* CoRu3Ni3 (Imm2): PET-OMat-S (machine-learned potential) bulk modulus 220 GPa
* AlAgZr (P$\bar{6}$2m, hexagonal): r2SCAN bulk modulus 122 GPa
* Mo4AuGeC2 (P-6m2): MACE-MPA-0 (machine-learned potential) bulk modulus 187 GPa
* Zr2B3 (Cmcm): HSE06 bulk modulus 218 GPa
* ZnAu$_6$La$_2$ (P$\bar{3}$m1, trigonal): PBEsol bulk modulus 106 GPa
* LiAuPd$_6$ (P4/mmm, tetragonal): r2SCAN bulk modulus 154 GPa
* PbZn$_2$Y$_2$ (P4/mbm, tetragonal): PET-OMAD-S (machine-learned potential) bulk modulus 62 GPa
* Bi$_2$Se$_2$S (R3m, rhombohedral): r2SCAN+rVV10 bulk modulus 35 GPa